First-principles data

intermetallic VIr3 (Pm-3m, cubic), at 2 GPa; hybrid DFT (HSE06); electronic density of states near the Fermi level (within about 0.2 eV) 0.344 states/eV per atom; average vF 6.550 10⁵ m/s; single-crystal elastic constant C44 309.8 GPa; Poisson's ratio (Voigt–Reuss–Hill average) 0.230; longitudinal wave velocity of the polycrystalline aggregate 6.072 km s⁻¹; polycrystalline shear wave velocity 3.594 km s⁻¹
intermetallic Ta5Ni (P4/mmm, tetragonal); LAK; electronic density of states near the Fermi level (within about 0.2 eV) 1.075 states/eV per atom
Ta7W (Cmmm), -2% uniaxial strain along [100]; OFR2; electronic density of states near the Fermi level (within about 0.2 eV) 1.199 states/eV per atom
yttrium phosphide (YP) (Cmcm, orthorhombic); DFT (PBEsol); electronic density of states near the Fermi level (within about 0.2 eV) 0.113 states/eV per atom